Zr10Sn7 (P-31m), (0001) surface
functional: the study of adsorption in HSE06+D4 (starting from r2SCAN's structures)
ΔE$_{ads}$ of H (HSE06-D4): -1.21 eV

2H delafossite cuprous aluminate(10$\bar{1}$0) slab
functional: the study of adsorption in HSE06+D4 (starting from r2SCAN's structures)
ΔE$_{ads}$ of H (HSE06-D4): 1.10 eV

HfZr9In2 (P4/mmm), (001) surface
functional: the study of adsorption in HSE06+D4 (starting from r2SCAN's structures)
ΔE$_{ads}$ of H (HSE06-D4): -1.16 eV
ΔE$_{ads}$(OH) at the HSE06-D4 level: -2.17 eV
E$_{ads}$(H) − E$_{ads}$(OH) (HSE06+D4): 1.01 eV

Cu2CdSiS4 (Pmn21), (010) surface
functional: the study of adsorption in HSE06+D4 (starting from r2SCAN's structures)
ΔE$_{ads}$ of H (HSE06-D4): 1.53 eV

orthorhombic SnCu$_2$SeS$_2$(100) slab (Cmc2$_1$, no. 36)
functional: the study of adsorption in HSE06+D4 (starting from r2SCAN+rVV10's structures)
remark: at this coverage
ΔE$_{ads}$ of H (HSE06-D4): 0.62 eV

orthorhombic Sn$_3$Au$_3$K(121) slab (Pmmn, no. 59)
functional: the study of adsorption in HSE06+D4 (starting from r2SCAN's structures)
ΔE$_{ads}$ of H (HSE06-D4): -0.17 eV

hexagonal GaTi$_6$Ge(0001) slab (P$\bar{6}$m2, no. 187)
functional: the study of adsorption in HSE06+D4 (starting from r2SCAN's structures)
remark: on one of two sides that nearly tie
ΔE$_{ads}$ of H (HSE06-D4): -1.60 eV

beta-molybdenum diboride(10$\bar{1}$4) slab (R$\bar{3}$m, no. 166)
functional: the study of adsorption in HSE06+D4 (starting from r2SCAN's structures)
ΔE$_{ads}$ of H (HSE06-D4): -1.07 eV
ΔE$_{ads}$ of S (HSE06-D4): -2.34 eV
HSE06+D4 adsorption energy difference (H minus S): 1.27 eV

orthorhombic In$_2$MgGeN$_4$(210) slab (Pmn2$_1$, no. 31), slab: large
functional: the study of adsorption in HSE06+D4 (starting from r2SCAN's structures)
ΔE$_{ads}$ of H (HSE06-D4): -1.66 eV

orthorhombic GaY$_3$O$_6$(110) slab (Cmc2$_1$, no. 36)
functional: the study of adsorption in HSE06+D4 (starting from r2SCAN's structures)
remark: at this coverage
ΔE$_{ads}$ of H (HSE06-D4): 1.063 eV

rock-salt PbTe (Fm-3m), (100) surface
functional: the study of adsorption in HSE06+D4 (starting from r2SCAN+rVV10's structures)
remark: at this coverage
ΔE$_{ads}$ of H (HSE06-D4): 1.48 eV

monoclinic Sn$_2$CuSb$_3$(11$\bar{1}$) slab (Cc, no. 9)
functional: the study of adsorption in HSE06+D4 (starting from r2SCAN's structures)
remark: at this coverage
ΔE$_{ads}$ of H (HSE06-D4): 0.03 eV

AlB2-type tantalum diboride(10$\bar{1}$1) slab
functional: the study of adsorption in HSE06+D4 (starting from r2SCAN's structures)
ΔE$_{ads}$ of H (HSE06-D4): -0.12 eV

tetragonal magnesium indium telluride(110) slab (I$\bar{4}$, no. 82)
functional: the study of adsorption in HSE06+D4 (starting from r2SCAN's structures)
ΔE$_{ads}$ of H (HSE06-D4): 0.51 eV

tetragonal Zr$_2$SiAs$_3$(001) slab (P$\bar{4}$m2, no. 115)
functional: the study of adsorption in HSE06+D4 (starting from r2SCAN's structures)
ΔE$_{ads}$ of H (HSE06-D4): -0.53 eV

orthorhombic GaNb$_3$Si(131) slab (Cmmm, no. 65)
functional: the study of adsorption in HSE06+D4 (starting from r2SCAN's structures)
ΔE$_{ads}$ of H (HSE06-D4): -1.49 eV

La2Pd4Cu3 (Cmce), (041) surface
functional: the study of adsorption in HSE06+D4 (starting from r2SCAN's structures)
ΔE$_{ads}$ of H (HSE06-D4): -0.75 eV
ΔE$_{ads}$(CO) at the HSE06-D4 level: -1.57 eV
E$_{ads}$(H) − E$_{ads}$(CO) (HSE06+D4): 0.81 eV

TiNbC (P3m1), (0001) surface
functional: the study of adsorption in HSE06+D4 (starting from r2SCAN's structures)
ΔE$_{ads}$ of H (HSE06-D4): -1.56 eV

tetragonal Ga$_2$SiS(110) slab (I$\bar{4}$2d, no. 122)
functional: the study of adsorption in HSE06+D4 (starting from r2SCAN's structures)
ΔE$_{ads}$ of H (HSE06-D4): -0.16 eV

wurtzstannite CZGS(010) slab
functional: the study of adsorption in HSE06+D4 (starting from r2SCAN's structures)
ΔE$_{ads}$ of H (HSE06-D4): 1.15 eV

Ti5Nb3 (Pmm2), (011) surface
functional: the study of adsorption in HSE06+D4 (starting from r2SCAN's structures)
remark: on one of two sides that nearly tie
ΔE$_{ads}$ of H (HSE06-D4): -1.173 eV

cubic OsTcTa$_2$(110) slab (Fm$\bar{3}$m, no. 225)
functional: the study of adsorption in HSE06+D4 (starting from r2SCAN's structures)
ΔE$_{ads}$ of H (HSE06-D4): -1.22 eV

orthorhombic Bi$_3$Zr$_2$Hf(010) slab (Cmcm, no. 63)
functional: the study of adsorption in HSE06+D4 (starting from r2SCAN's structures)
ΔE$_{ads}$ of H (HSE06-D4): -1.11 eV

orthorhombic SnAlCuS$_4$(011) slab (Imma, no. 74)
functional: the study of adsorption in HSE06+D4 (starting from r2SCAN+rVV10's structures)
ΔE$_{ads}$ of H (HSE06-D4): -1.41 eV